DFT results

ScHSSe (Cmc21, no. 36), +3% biaxial strain in the (010) plane, other dimensions held
functional: DFT (LDA)
electron effective mass: 1.22 electron masses

In2AgAu9 (P4/mmm, no. 123)
functional: DFT-r2SCAN
volume: 18 Å³ per atom

KIn6 (Pm-3m)
functional: DFT-HSE06
formation energy: 0.2 eV per atom

SnGeSi4N8 (I-4)
functional: DFT-PBEsol
electron effective mass: 0.43 electron masses